Calculated properties

| Compound | Symmetry | Functional | Density [g/cm³] | Cohesive energy [eV/atom] |
|---|---|---|---|---|
| KBaBi(BO3)2 | R-3m | r2SCAN+rVV10 | 5.30 | 5.62 |